DFT results

tetragonal HfTiO4 (I4_1md); DFT-PBEsol; volume: 11.4 Å³/atom
trigonal HgZn3STe3(11-20) surface (P3m1), 6.4 Å thick layer; HSE12s; calculated Eg: 2.48 eV
trigonal Ca2PbI6 (P-31m), point defect V_I^×, 27 atoms per supercell; PBEsol+SOC; total magnetic moment per cell: 0.949 μB; highest spin moment of any atom: 0.221 μB; maximum absolute local orbital moment: 0.099 μB
tetragonal Na2MnSiSe4 (P-4), point defect V_Na^× (site 1 of 3), 32-atom host supercell, chemical potentials taken from the elemental phases; hybrid DFT (HSE06) (remark: doubtful: it includes the strain energy of another functional's geometry); formation enthalpy: 2.99 eV
rhombohedral SrAg2Zn(11-20) surface (R3m), 6.8 Å thick layer; DFT-PBEsol (remark: doubtful: the cells may differ in a second way, such as a distortion that only some of them made, so their differences needn't come from the stated change); work function φ: 3.06 eV
rhombohedral Na2TcI6 (R-3); vdW-DF; electronic density of states near the Fermi level (within about 0.4 eV): 0.846 states/eV per atom
HfZrTiS6, point defect Cl_S (next to 2 Hf and 1 Zr) in a sheet, dopant: Cl, 8.33%; r2SCAN+rVV10 (remark: doubtful); work function φ: 5.35 eV
hexagonal Y3MnAl3Si2 (P-62m); hybrid DFT (HSE06) (remark: not the ground state; doubtful: it includes the strain energy of another functional's geometry); formation energy from the elements: -0.62 eV/atom
tetragonal YAg2Al2(110) surface (P4/nmm), 4.2 Å thick layer; DFT (r2SCAN) (remark: doubtful); electronic density of states near the Fermi level (within about 0.2 eV): 0.830 states/eV per atom
orthorhombic U2CrN3(010) surface (Immm), 5.5 Å thick layer; DFT (LDA); surface energy γ: 2.74 J m-2
PtSnS (Pca21), (100) surface, 9.2 Å film; DFT (r2SCAN) (remark: doubtful: this method may have relaxed the cell to another structure than the given one); electron affinity: 4.59 eV
trigonal SrLa2 (P-3m1); WC; electronic density of states near the Fermi level (within about 0.2 eV): 1.565 states/eV per atom; Fermi velocity averaged over the Fermi surface: 2.209 10⁵ m/s
Hf4Ni4Al2SbAs (I-4); DFT-PBEsol; longitudinal wave velocity of the polycrystalline aggregate: 5.109 km s⁻¹; polycrystalline transverse sound velocity: 2.921 km s⁻¹; Debye temperature ΘD from the average sound velocity: 375.7 K
AgH3NBr (P21/m), (010) surface, 8.9 Å film; DFT (r2SCAN); electron affinity: 2.56 eV
tetragonal Rb2PdI6(101) surface (I4/m), 19.0 Å thick layer; BLYP; electron affinity: 4.89 eV
orthorhombic HgZn2O3(010) surface (Fdd2), 10.2 Å thick layer; BEEF-vdW (remark: doubtful: it includes the strain energy of another functional's geometry); surface energy γ: 0.65 J m-2